Computed values

At the HSE06 ΔSCF on r2SCAN+rVV10 geometries level, a surface O atom (bonded to 5 La; 3.3 Å below the adsorbate-free surface's top heavy atom) beside reacted F2 (split into 2 × F (on La)) on hydroxylated hexagonal La2O3(0001) (10.0 OH/nm²) (adsorbed at a surface density of 0.83 × 10¹⁴ per cm²) (remark: its lab check passed, but had no case like this; one of several forms of this termination; the surface is metastable, as it has a lower form; the substrate's O line converged slowly; other products may be lower; a little less sure, as it converged slowly) shows a XPS chemical shift of O 1s from the substrate component of -0.25 eV.

At the LAK ΔSCF on r2SCAN geometries level, an O atom (neighbours Zn at 1.95 Å (which has 4 O), Zn at 2.02 Å (4 O), Zn at 2.03 Å (4 O), Zn at 2.34 Å (3 O); 2.5 Å from the defect) at an O vacancy holding one H (charge -1; as H on metal; the missing O was bonded to 1 In and 3 Zn; nearest metals Zn at 1.7 Å, Zn at 1.9 Å, In at 2.1 Å, Zn at 2.6 Å and Zn at 2.9 Å) in amorphous In-Zn oxide (In:Zn = 1:5) (remark: not checked against measurements; a learned potential made the glass; it may ionize in a larger cell; metals trap two of the electrons, and in HSE06 such forms are almost never as stable as charge +1; without the cell's charged background, about 0.2 eV higher per unit of positive charge) shows an O 1s binding energy relative to the average for oxygen in the defect-free film of -0.61 eV.

According to PBEsol ΔSCF on HSE06 geometries, an O atom (bonded to 3 Si at 1.77 to 1.87 Å; 0.7 Å from the defect's centre; 3.2 Å into the amorphous Si2N2O from the interface) at an N vacancy (charge +1; 2.7 Å into the amorphous Si2N2O from the interface) in a stack of Si2N2O on (001) silicon (remark: atoms' shifts narrowly missed their lab check; one small model of the interface; atoms move off their sites) has a ΔBE (O 1s, same atom, with defect minus without) of 1.95 eV, an O 1s binding-energy shift excluding final-state screening, vs. the same atom with no defect of 2.28 eV and a final-state relaxation contribution to the O 1s BE shift vs. the same atom with no defect of -0.33 eV.

At the HSE06 ΔSCF on r2SCAN geometries level, the (Al_Ti–H_i) defect complex in rutile (TiO2) (charge 0, atom: O with 1 H at 0.98 Å, 1 Al at 1.95 Å and 2 Ti at 2.15 to 2.16 Å, 1.0 Å from the defect) (remark: such values missed their lab check) shows an O 1s core-level shift relative to the perfect crystal of 1.83 eV.

According to r2SCAN ΔSCF, an O atom (neighbours Ga at 1.80 Å (which has 4 O), Ga at 1.84 Å (3 O); 3.26 Å from the defect) at an O vacancy holding one H (charge -1; as H on metal; the missing O was bonded to 1 In and 2 Ga; nearest metals Ga at 1.8 Å, In at 2.1 Å, Ga at 2.1 Å, Ga at 3.4 Å and Ga at 3.6 Å) in amorphous In-Ga-O with In:Ga = 1:5 (remark: not checked against measurements; a learned potential made the glass; metals trap two of the electrons, and in HSE06 such forms are almost never as stable as charge +1; without the cell's charged background, about 0.2 eV higher per unit of positive charge) has an O 1s binding energy relative to the average for oxygen in the defect-free film of -1.38 eV.

According to HSE06 ΔSCF, an O atom (bonded to 1 Al at 1.80 Å and 3 Hf at 2.21 to 2.33 Å; 2.6 Å from the defect's centre; 1.5 Å into the amorphous HfO2 from the interface) at interstitial H (charge -1; 0.1 Å into the amorphous HfO2 from the interface) in a stack of a-HfO2 on a-Al2O3 (remark: atoms' shifts narrowly missed their lab check; one small model of the interface; includes a wider rearrangement of the stack) has an O 1s core-electron binding energy shift (ΔCEBE), zeroed at the interior average of the amorphous HfO2 film without the defect of 0.34 eV.

According to PBEsol ΔSCF on r2SCAN geometries, the (La_Zr–Y_Hf) defect complex in HfZrO4 (space group Pc) (polar orthorhombic phase, Hf and Zr in alternate (001) planes, charge 0, atom: O with 1 Hf at 2.06 Å, 1 Zr at 2.15 Å, 1 La at 2.27 Å and 1 Y at 2.29 Å, 2.3 Å from the defect) (remark: such values missed their lab check) has an O 1s core-level shift relative to the same site in the perfect crystal of -0.34 eV and an O 1s BE shift referenced to the mean over O sites in the pristine host of -0.11 eV.

At the HSE06 ΔSCF level, an O atom (bonded to 2 Si at 1.64 Å with an angle of 123°; 2.6 Å from the defect's centre; 1.7 Å into the amorphous SiO2 from the interface at the C face (000-1) of 4H-SiC) at an O vacancy (charge 0; 4.3 Å into the amorphous SiO2 from the interface at the C face (000-1) of 4H-SiC) in a stack of SiO2 on the polar planes of SiC (4H polytype) (remark: atoms' shifts narrowly missed their lab check; one small model of the interface) shows an O 1s core-electron binding energy shift (ΔCEBE), zeroed at the interior average of the amorphous SiO2 film without the defect of -0.30 eV.

According to r2SCAN ΔSCF on HSE06 geometries, an O atom (bonded to 3 Zr at 2.05 to 2.11 Å; 3.4 Å from the defect's centre; 4.9 Å into the amorphous ZrO2 from the interface) at interstitial H (charge +1; 4.1 Å into the amorphous ZrO2 from the interface) in a stack of a-ZrO2 on a-Al2O3 (remark: atoms' shifts narrowly missed their lab check; one small model of the interface) has an O 1s core-electron binding energy shift (ΔCEBE), zeroed at the interior average of the amorphous ZrO2 film without the defect of 0.26 eV.

According to PBEsol ΔSCF on r2SCAN+rVV10 geometries, an O atom (in C2H5O; bonded to C, and to 3 Ta of the surface) of reacted EtOH (split into C2H5O (on Ta) and H (on Ta)) on bare θ-TaN(0001), ending in Ta (adsorbed at a surface density of 1.12 × 10¹⁴ per cm²) (remark: not checked against measurements; the surface is metastable, as it has a lower form; other products may be lower) has a core-level O 1s binding-energy shift (relative to O bonded to H and C in gaseous EtOH, after adding the adsorbate-free surface's work function) of -0.94 eV.

At the LAK ΔSCF on r2SCAN geometries level, an O atom (neighbours Ga at 1.82 Å (which has 4 O), Ga at 1.85 Å (3 O), Ga at 1.86 Å (5 O); 2.46 Å from the defect) at an O vacancy holding one H (charge -1; as H on metal; the missing O was bonded to 3 Ga; nearest metals Ga at 1.5 Å, Ga at 1.5 Å, Ga at 1.8 Å, Ga at 3.3 Å and Ga at 3.5 Å) in amorphous Ga-Zn oxide (Ga:Zn = 5:1) (remark: not checked against measurements; a learned potential made the glass; metals trap two of the electrons; without the cell's charged background, about 0.2 eV higher per unit of positive charge) shows an O 1s binding energy relative to the average for oxygen in the defect-free film of -0.11 eV.

At the HSE06 ΔSCF on HSE06+D3(BJ) geometries level, an O atom (bonded to 4 Hf at 2.11 to 2.27 Å; 2.6 Å from the defect's centre; 5.0 Å into the amorphous HfO2 from the interface) at an O vacancy (charge 0; 6.4 Å into the amorphous HfO2 from the interface) in a stack of amorphous HfO2/monolayer WSe2 stack (remark: atoms' shifts narrowly missed their lab check; one small model of the interface) shows a ΔBE (O 1s, same atom, with defect minus without) of -0.08 eV.

According to LAK ΔSCF on r2SCAN geometries, an O atom (neighbours Ga at 1.98 Å (which has 4 O), Zn at 2.11 Å (4 O), In at 2.12 Å (5 O), Ga at 2.22 Å (5 O); 2.39 Å from the defect) at an O vacancy (charge 0; the missing O was bonded to 3 In and 1 Ga; nearest metals In at 1.5 Å, Ga at 1.8 Å, In at 2.3 Å, In at 2.4 Å and Zn at 3.0 Å) in amorphous multicomponent oxide with In, Ga and Zn cations in a mole ratio of 3:1:2 (remark: not checked against measurements; a learned potential made the glass; it may ionize in a larger cell) has an O 1s binding energy relative to the average for oxygen in the defect-free film of -0.04 eV.

At the HSE06 ΔSCF on r2SCAN+rVV10 geometries level, an O atom (in H3OSi; bonded to H and Si, and to Hf of the surface) of the adsorbed product of the step O-SiH2(NEt2)* + H2O → O-SiH2(OH)* + HNEt2 (earlier: SiH2(NEt2)2 binds at O-H and loses NEt2 as HNEt2) on hydroxylated monoclinic HfO2(-111) surface (2.3 terminal OH/nm², 2.3 bridging OH/nm²) (adsorbed at a surface density of 0.76 × 10¹⁴ per cm²) (remark: not checked against measurements; the product may have lower forms) shows an O 1s binding energy shift relative to O bonded to 2 H in gas-phase H2O of -2.15 eV.

At the HSE06 ΔSCF on r2SCAN geometries level, an O atom (neighbours Ga at 1.85 Å (which has 2 O), Ga at 1.92 Å (5 O), In at 2.16 Å (6 O); 2.54 Å from the defect) at an O vacancy with one H 2.7 Å away (charge -1; as H on metal; the missing O was bonded to 1 In, 1 Ga and 1 Zn; the metals nearest to the vacant site are In at 1.3 Å, Ga at 1.6 Å, Zn at 2.7 Å, In at 3.1 Å and Ga at 3.4 Å) in a-InGaZnO4 cooled at a rate of 270 × 10¹² K/s (remark: not checked against measurements; a learned potential made the glass; metals trap two of the electrons, and in HSE06 such forms are almost never as stable as charge +1; without the cell's charged background, about 0.2 eV higher per unit of positive charge) shows an O 1s binding energy relative to the average for oxygen in the defect-free film of 0.05 eV.

At the LAK ΔSCF on r2SCAN geometries level, the O atom (of those within 4 Å) whose 1s level changes most at an O vacancy (charge +2) in amorphous Ga-Zn-O with Ga:Zn = 1:2 (remark: not checked against measurements; a learned potential made the glass; without the cell's charged background, about 0.2 eV higher per unit of positive charge; most sites include a lasting rearrangement of the glass) shows an O 1s core-level binding energy shift relative to the O average in the defect-free film, averaged over the 10 sites bonded to 1 Ga and 3 Zn of 0.28 eV.

At the r2SCAN ΔSCF level, an O atom (bonded to 2 Si at 1.61 to 1.67 Å with an angle of 126°; 2.4 Å from the defect's centre; 3.4 Å into the amorphous SiO2 from the electrode's outer plane) at an O vacancy (1.7 Å into the amorphous SiO2 from the electrode's outer plane) in a stack of a-SiO2 between two W(110) contacts (1.8 extra O/nm²) (remark: atoms' shifts narrowly missed their lab check; one small model of the interface; the stack has a lower, rebuilt form) shows a ΔBE (O 1s, same atom, with defect minus without) of -0.80 eV.

At the LAK ΔSCF on r2SCAN geometries level, an O atom (of a hydroxyl; neighbours In at 2.16 Å (which has 5 O), In at 2.24 Å (5 O), In at 2.65 Å (5 O); H at 0.974 Å; 0.97 Å from the defect) at an O vacancy holding two H (charge +2; as one H on metal and a hydroxyl; the missing O was bonded to 2 In, 1 Ga and 1 Zn; nearest metals Zn at 2.0 Å, In at 2.2 Å, In at 2.3 Å, Ga at 2.5 Å and In at 3.4 Å) in amorphous In-Ga-Zn oxide (In:Ga:Zn = 1:2:1) (remark: a learned potential made the glass; without the cell's charged background, about 0.2 eV higher per unit of positive charge) shows an O 1s binding energy relative to the average for oxygen in the defect-free film of 2.04 eV.

At the HSE06 ΔSCF level, an O atom (bonded to 3 Al at 1.78 to 1.92 Å; 2.7 Å from the defect's centre; 0.5 Å into the amorphous Al2O3 from the interface) at interstitial O (charge -2; 0.4 Å into the amorphous SiO2 from the interface) in a stack of a-Al2O3 on a-SiO2 (remark: atoms' shifts narrowly missed their lab check; one small model of the interface; includes a wider rearrangement of the stack; atoms move off their sites; a lower structure may be missing) shows a ΔBE (O 1s, same atom, with defect minus without) of -1.93 eV.

At the PBEsol ΔSCF on r2SCAN+rVV10 geometries level, an O atom (in C3H7O2V; bonded to C and V; accepting an H bond from O) of the adsorbed product of the step O-H* + O-VO(OiPr)2* → (O)2VO(OiPr)* + iPrOH (earlier: VO(OiPr)3 binds at O-H and loses OiPr as iPrOH) on amorphous SiO2 with 4.1 OH groups/nm² (adsorbed at a surface density of 0.69 × 10¹⁴ per cm²) (remark: not checked against measurements; one small patch, and a learned potential made the glass; the surface is metastable, as it has a lower form; the product may have lower forms) shows a core-level O 1s binding-energy shift (relative to O bonded to C and V in gaseous VO(OiPr)3) of 1.14 eV.

At the PBEsol ΔSCF on HSE06 geometries level, an O atom (bonded to 2 Si at 1.60 to 1.64 Å with an angle of 157°; 2.2 Å from the defect's centre; 3.1 Å into the amorphous SiO2 from the interface at the Ga face (0001) of GaN) at an O vacancy (charge 0; 2.5 Å into the amorphous SiO2 from the interface at the Ga face (0001) of GaN) in a stack of SiO2/GaN structure with polar interfaces (remark: atoms' shifts narrowly missed their lab check; one small model of the interface) shows an O 1s core-electron binding energy shift (ΔCEBE), zeroed at the interior average of the amorphous SiO2 film without the defect of -0.39 eV, an initial-state term of the O 1s XPS chemical shift, measured from the mean peak position within the amorphous SiO2 layer of the model without the defect of 0.01 eV and an O 1s final-state shift, referenced to the mean peak position in the interior of the pristine amorphous SiO2 of -0.40 eV.

According to PBEsol ΔSCF on r2SCAN geometries, the (Ti_Ga–Zn_Ga) defect complex in beta-Ga2O3 (charge 0, on the Ga site with 6 O at 1.94 to 2.07 Å, atom: O with 1 Ti at 1.82 Å, 1 Ga at 1.85 Å and 1 Zn at 2.14 Å, 1.8 Å from the defect) (remark: such values missed their lab check) has an O 1s core-level shift relative to the same site in the perfect crystal of 0.10 eV and an O 1s BE shift referenced to the mean over O sites in the pristine host of -0.12 eV.

According to r2SCAN ΔSCF, an O atom (neighbours Zn at 1.96 Å (which has 4 O), Zn at 1.97 Å (4 O), Zn at 2.04 Å (4 O), Zn at 2.05 Å (4 O)) in amorphous Ga-Zn-O with Ga:Zn = 1:5 (undefected host, quenched structure no. 6) (remark: not checked against measurements; a learned potential made the glass) has an O 1s binding energy relative to the average for oxygen in the defect-free film of 0.43 eV.

According to PBEsol ΔSCF on HSE06 geometries, an O atom (bonded to 1 Zn at 1.84 Å, 1 Ga at 1.86 Å and 1 In at 2.17 Å; 3.8 Å from the defect's centre; 1.8 Å into the amorphous In3GaZn2O8 from the interface) at an In vacancy with added 2 H (charge -1; 2.0 Å into the amorphous In3GaZn2O8 from the interface) in a stack of amorphous Al2O3 on amorphous In3GaZn2O8 (remark: atoms' shifts narrowly missed their lab check; one small model of the interface) has a ΔBE (O 1s, same atom, with defect minus without) of -0.19 eV, an O 1s binding-energy shift excluding final-state screening, vs. the same atom with no defect of -0.17 eV and a final-state relaxation contribution to the O 1s BE shift vs. the same atom with no defect of -0.02 eV.

According to r2SCAN ΔSCF on r2SCAN+rVV10 geometries, an O atom (bonded to W, and to Rh of the surface) of intact adsorbed WOCl4 on Rh(111) (clean surface) (adsorbed at a surface density of 1.01 × 10¹⁴ per cm²) (remark: not checked against measurements; partly dissociated, with a bond stretched by over 18%; at best metastable, as a reacted form is lower) has an O 1s BE shift (after adding the work function of the surface without adsorbates, reference: O attached to W in WOCl4 vapor) of -3.18 eV, an O 1s BE shift, initial-state part (adsorbate-free surface WF added, reference: O bonded to W in gas-phase WOCl4) of -0.47 eV and an O 1s BE shift due to final-state effects, referenced to O bound to W in WOCl4 vapor (WF of the adsorbate-free surface added to the BE) of -2.71 eV.

According to LAK ΔSCF on r2SCAN geometries, an O atom (neighbours Ga at 1.82 Å (which has 4 O), Zn at 1.97 Å (4 O), In at 2.19 Å (5 O)) in amorphous multicomponent oxide with In, Ga and Zn cations in a mole ratio of 2:1:3 (undefected host, quenched structure no. 4) (remark: not checked against measurements; a learned potential made the glass) has an O 1s binding energy relative to the average for oxygen in the defect-free film of 0.04 eV.

According to LAK ΔSCF on r2SCAN geometries, an O atom (of a hydroxyl; neighbours In at 2.17 Å (which has 5 O), In at 2.28 Å (6 O); H at 0.970 Å; 0.97 Å from the defect) at interstitial H (charge -1; as a hydroxyl; nearest metals In at 2.6 Å, Ga at 2.7 Å, In at 2.8 Å, Ga at 2.8 Å and In at 2.8 Å) in amorphous multicomponent oxide with In, Ga and Zn cations in a mole ratio of 2:2:1 (remark: a learned potential made the glass; metals trap two of the electrons, and in HSE06 such forms are almost never as stable as charge +1; includes a lasting rearrangement of the glass; without the cell's charged background, about 0.2 eV higher per unit of positive charge) has an O 1s binding energy relative to the average for oxygen in the defect-free film of 0.95 eV.

According to PBEsol ΔSCF on r2SCAN+rVV10 geometries, an O atom (in C11H10Co2O5; bonded to C, and to W of the surface; one of 2 alike) of the adsorbed product of the step CCTBA → CO* + C11H10Co2O5* (CCTBA dissociates at its Co-C bond) on W(110) (clean surface) (adsorbed at a surface density of 0.88 × 10¹⁴ per cm²) (remark: not checked against measurements; the product may have lower forms) has a ΔE_B(O 1s) + Φ(adsorbate-free surface), relative to gaseous Co2(CO)6(HC≡CtBu), O bonded to C of -3.67 eV.

At the HSE06 ΔSCF level, an added O atom (bonded to 1 O at 1.47 Å, 2 Zn at 2.06 to 2.13 Å and 1 Hf at 2.17 Å; 0.4 Å into the amorphous In3GaZn2O8 from the interface) at interstitial O (charge 0; 0.4 Å into the amorphous In3GaZn2O8 from the interface) in a stack of a-HfO2 on a-In3GaZn2O8 (remark: atoms' shifts narrowly missed their lab check; one small model of the interface) shows an O 1s core-electron binding energy shift (ΔCEBE), zeroed at the interior average of the amorphous In3GaZn2O8 film without the defect of 1.94 eV.

According to HSE06 ΔSCF on r2SCAN geometries, an O atom (neighbours Ga at 1.84 Å (which has 4 O), Zn at 2.04 Å (5 O), Zn at 2.17 Å (4 O), In at 2.22 Å (4 O); 2.71 Å from the defect) at an O vacancy (charge 0; the missing O was bonded to 2 In and 2 Zn; nearest metals In at 1.6 Å, In at 1.8 Å, Zn at 2.3 Å, Zn at 2.5 Å and Zn at 3.2 Å) in amorphous multicomponent oxide with In, Ga and Zn cations in a mole ratio of 3:1:1 (remark: not checked against measurements; a learned potential made the glass; includes a lasting rearrangement of the glass) has an O 1s binding energy relative to the average for oxygen in the defect-free film of 0.04 eV.

According to LAK ΔSCF on r2SCAN geometries, an O atom (neighbours Ga at 1.83 Å (which has 4 O), Ga at 1.92 Å (5 O), In at 2.12 Å (6 O); 3.65 Å from the defect) at an O vacancy (charge 0; the missing O was bonded to 1 In and 2 Ga; nearest metals In at 1.2 Å, Ga at 1.6 Å, Ga at 3.2 Å, Ga at 3.3 Å and Ga at 3.4 Å) in amorphous In-Ga-Zn oxide (In:Ga:Zn = 1:4:1) (remark: not checked against measurements; a learned potential made the glass; includes a lasting rearrangement of the glass) has an O 1s binding energy relative to the average for oxygen in the defect-free film of 0.15 eV.

At the r2SCAN ΔSCF on r2SCAN+rVV10 geometries level, an O atom (in AlHO; bonded to H and Al) of the adsorbed product of the step (O)2AlMe* + H2O → (O)2Al(OH)* + CH4 (earlier: AlMe3 monomer binds at O-H and loses Me as CH4, then the grafted group loses Me as CH4 to another O-H) on α-Al2O3 (0001) (hydroxylated, bridging OH: 15.3 nm⁻²) (adsorbed at a surface density of 0.73 × 10¹⁴ per cm²) (remark: not checked against measurements; the product may have lower forms) shows an O 1s binding energy shift relative to O bonded to 2 H in gas-phase H2O of -4.14 eV and an initial-state component of the O 1s binding energy shift with respect to O coordinated by 2 H atoms in gaseous H2O of -2.07 eV.